Computed values

[HSE06@PBE] Tl3AsSe3(11-20) in No. 160, 14.7 Å film: ionization potential = 4.99 eV
[HSE06+D3(BJ)] Hf5S7Se3 in Cm, sheet, 1 layer: electron affinity = 4.83 eV